| compound | space group | theory | result |
|---|---|---|---|
| BaZrWO6 | P-31c, no. 163 | r2SCAN | 2p-projected electron count per O site in the occupied bands 4.9; centroid of the occupied O 2p PDOS (E_VBM = 0) -2.00 eV |
| CaAg5 | F-43m, no. 216 | r2SCAN | 4d-projected electron count per Ag site in the occupied bands 9.9; DOS-weighted average of E − E_F over occupied Ag 4d states -4.91 eV |
| Ba3Al2Ge4 | C2/m, no. 12 | r2SCAN | 5p-projected electron count per Ba site in the occupied bands 6.0; DOS-weighted average of E − E_F over occupied Ba 5p states -13.66 eV; 3p-projected electron count per Al site in the occupied bands 2.1; DOS-weighted average of E − E_F over occupied Al 3p states -3.67 eV; 4s-projected electron count per Ge site in the occupied bands 1.5; DOS-weighted average of E − E_F over occupied Ge 4s states -7.95 eV |
| Hf4RhIr2 | R-3m, no. 166 | r2SCAN | 5d-projected electron count per Hf site in the occupied bands 2.9; DOS-weighted average of E − E_F over occupied Hf 5d states -3.20 eV; 4d-projected electron count per Rh site in the occupied bands 8.3; DOS-weighted average of E − E_F over occupied Rh 4d states -3.53 eV; 5d-projected electron count per Ir site in the occupied bands 7.9; DOS-weighted average of E − E_F over occupied Ir 5d states -4.00 eV |
| Sr2Pt4Ga3Sn | P-4m2, no. 115 | r2SCAN | 5d-projected electron count per Pt site in the occupied bands 9.1; DOS-weighted average of E − E_F over occupied Pt 5d states -3.44 eV; 4s-projected electron count per Ga site in the occupied bands 1.3; DOS-weighted average of E − E_F over occupied Ga 4s states -6.68 eV; 4p-projected electron count per Ga site in the occupied bands 2.3; DOS-weighted average of E − E_F over occupied Ga 4p states -3.33 eV |
| ordered Hf0.25Ti0.75 | Pmmn, no. 59 | r2SCAN | 5d-projected electron count per Hf site in the occupied bands 3.3; DOS-weighted average of E − E_F over occupied Hf 5d states -1.73 eV; 3d-projected electron count per Ti site in the occupied bands 2.9; DOS-weighted average of E − E_F over occupied Ti 3d states -1.39 eV |
| C12H12BN8Tl | P-1, no. 2 | r²SCAN+rVV10 | 2p-projected electron count per C site in the occupied bands 2.7; centroid of the occupied C 2p PDOS (E_VBM = 0) -4.86 eV; 2p-projected electron count per N site in the occupied bands 3.6; centroid of the occupied N 2p PDOS (E_VBM = 0) -4.57 eV; 1s-projected electron count per H site in the occupied bands 0.7; centroid of the occupied H 1s PDOS (E_VBM = 0) -6.59 eV |
| La2NiPdO6 | P2_1/c, no. 14 | r²SCAN+U | 4d-projected electron count per Pd site in the occupied bands 7.9; centroid of the occupied Pd 4d PDOS (E_VBM = 0) -3.63 eV; 2p-projected electron count per O site in the occupied bands 4.9; centroid of the occupied O 2p PDOS (E_VBM = 0) -2.47 eV |
| Ba3CdTc2O9 | P-3m1, no. 164 | r2SCAN | 2p-projected electron count per O site in the occupied bands 5.0; centroid of the occupied O 2p PDOS (E_VBM = 0) -3.58 eV |
| ordered Mg2PtIn0.5Ga0.5 | P-6m2, no. 187 | r2SCAN | 4s-projected electron count per Ga site in the occupied bands 1.5; DOS-weighted average of E − E_F over occupied Ga 4s states -6.47 eV; 4p-projected electron count per Ga site in the occupied bands 2.9; DOS-weighted average of E − E_F over occupied Ga 4p states -2.92 eV |
| MnPtCr2O8 | Cmmm, no. 65 | r²SCAN+U | 2p-projected electron count per O site in the occupied bands 4.9; DOS-weighted average of E − E_F over occupied O 2p states -4.01 eV |
| Sr3LaBiCu2HgO10 | P1, no. 1 | r²SCAN+U | 2p-projected electron count per O site in the occupied bands 5.1; DOS-weighted average of E − E_F over occupied O 2p states -3.02 eV |
| Sr3Al3Ge2 | Cmcm | r2SCAN | 3p-projected electron count per Al site in the occupied bands 2.5; DOS-weighted average of E − E_F over occupied Al 3p states -2.51 eV; 4s-projected electron count per Ge site in the occupied bands 1.4; DOS-weighted average of E − E_F over occupied Ge 4s states -9.09 eV; 4p-projected electron count per Ge site in the occupied bands 3.5; DOS-weighted average of E − E_F over occupied Ge 4p states -2.77 eV |
| PbHgNpCl6 | P-31c, no. 163 | r²SCAN+rVV10 | 6s-projected electron count per Pb site in the occupied bands 2.0; centroid of the occupied Pb 6s PDOS (E_VBM = 0) -7.33 eV; 6p-projected electron count per Pb site in the occupied bands 1.2; 5d-projected electron count per Hg site in the occupied bands 10; centroid of the occupied Hg 5d PDOS (E_VBM = 0) -4.10 eV; 6d-projected electron count per Np site in the occupied bands 2.1 |
| ordered KI0.5Br0.125Cl0.375 | R-3m, no. 166 | r²SCAN+rVV10 | 3p-projected electron count per K site in the occupied bands 6.0; centroid of the occupied K 3p PDOS (E_VBM = 0) -12.31 eV; 5p-projected electron count per I site in the occupied bands 5.7; centroid of the occupied I 5p PDOS (E_VBM = 0) -0.64 eV; 4p-projected electron count per Br site in the occupied bands 5.8; centroid of the occupied Br 4p PDOS (E_VBM = 0) -1.46 eV |
| Tl3Mn2VSe6 | C2/m, no. 12 | r2SCAN | 6s-projected electron count per Tl site in the occupied bands 1.8; DOS-weighted average of E − E_F over occupied Tl 6s states -5.15 eV; 6p-projected electron count per Tl site in the occupied bands 1.1; 3d-projected electron count per Mn site in the occupied bands 5.3; DOS-weighted average of E − E_F over occupied Mn 3d states -3.43 eV; 3d-projected electron count per V site in the occupied bands 3.7 |
| TlBa2LaSe4 | P2/m | r²SCAN+rVV10 | 6s-projected electron count per Tl site in the occupied bands 1.9; centroid of the occupied Tl 6s PDOS (E_VBM = 0) -4.17 eV; 6p-projected electron count per Tl site in the occupied bands 1.1; 5p-projected electron count per Ba site in the occupied bands 6.0; centroid of the occupied Ba 5p PDOS (E_VBM = 0) -13.10 eV; 5d-projected electron count per La site in the occupied bands 1.7 |
| La4SbAs2Se | P2/m, no. 10 | r²SCAN+rVV10 | 5d-projected electron count per La site in the occupied bands 2.0; 4f-projected electron count per La site in the occupied bands 0.2; DOS-weighted average of E − E_F over occupied La 4f states -2.09 eV; 5s-projected electron count per Sb site in the occupied bands 1.5; DOS-weighted average of E − E_F over occupied Sb 5s states -9.02 eV; 5p-projected electron count per Sb site in the occupied bands 3.7 |
| La5Si2C2 | Pbam, no. 55 | r2SCAN | 2p-projected electron count per C site in the occupied bands 3.0; DOS-weighted average of E − E_F over occupied C 2p states -3.89 eV |
| ZrPdPt2 | P4/mmm | r2SCAN | 4d-projected electron count per Zr site in the occupied bands 2.8; DOS-weighted average of E − E_F over occupied Zr 4d states -4.44 eV; 4d-projected electron count per Pd site in the occupied bands 9.2; DOS-weighted average of E − E_F over occupied Pd 4d states -4.18 eV; 5d-projected electron count per Pt site in the occupied bands 9.0; DOS-weighted average of E − E_F over occupied Pt 5d states -4.40 eV |
| CuZn2MnSe4 | I-42m, no. 121 | r2SCAN | 3d-projected electron count per Cu site in the occupied bands 9.6; DOS-weighted average of E − E_F over occupied Cu 3d states -2.06 eV; 3d-projected electron count per Zn site in the occupied bands 10; DOS-weighted average of E − E_F over occupied Zn 3d states -6.78 eV; 3d-projected electron count per Mn site in the occupied bands 5.3; DOS-weighted average of E − E_F over occupied Mn 3d states -2.96 eV |
| AgAu2In2 | P4/mbm, no. 127 | r2SCAN | 4d-projected electron count per Ag site in the occupied bands 9.9; DOS-weighted average of E − E_F over occupied Ag 4d states -4.68 eV; 5d-projected electron count per Au site in the occupied bands 9.6; DOS-weighted average of E − E_F over occupied Au 5d states -5.10 eV; 5s-projected electron count per In site in the occupied bands 1.4; DOS-weighted average of E − E_F over occupied In 5s states -5.53 eV |
| LaPt2Ga2 | I4/mmm, no. 139 | r2SCAN | 4s-projected electron count per Ga site in the occupied bands 1.1; DOS-weighted average of E − E_F over occupied Ga 4s states -6.83 eV; 4p-projected electron count per Ga site in the occupied bands 2.1; DOS-weighted average of E − E_F over occupied Ga 4p states -3.52 eV |
| C3H8INO2 | P2_1/c, no. 14 | r²SCAN+rVV10 | 2p-projected electron count per C site in the occupied bands 2.5; centroid of the occupied C 2p PDOS (E_VBM = 0) -5.49 eV; 1s-projected electron count per H site in the occupied bands 0.5; centroid of the occupied H 1s PDOS (E_VBM = 0) -6.18 eV; 2p-projected electron count per O site in the occupied bands 4.5; centroid of the occupied O 2p PDOS (E_VBM = 0) -4.67 eV |